Computed values

Within MACE-MPA-0 (machine-learned potential), ThCr2Si2-type SrCo2Si2 (I4/mmm) (-1% biaxial strain in the (001) plane) is found to have an energy difference ΔE with respect to the unstrained lattice of 1.206 meV per atom and an average in-plane stress (tensile positive) of -1.123 GPa. Within r²SCAN-L, orthorhombic Ga3Al2AsSb4 (Imm2) (-0.75% uniaxial strain parallel to [010]) is found to have an energy difference ΔE with respect to the unstrained lattice of 0.099 meV per atom and a uniaxial stress σ (positive in tension) of -0.661 GPa. Within MACE-MPA-0 (machine-learned potential), BaSrCa2P2O (I4mm) (-0.5% uniaxial strain along [001]) is found to have an energy difference ΔE with respect to the unstrained lattice of 0.187 meV per atom and a uniaxial stress σ (positive in tension) of -0.489 GPa. 2H-ScCuO2 (uniaxial ε_[1-100] = -3%, ε⊥ = 0) was studied in DFT (LDA), where its energy difference ΔE with respect to the unstrained lattice equals 8.303 meV per atom and its uniaxial stress σ (positive in tension) equals -7.376 GPa.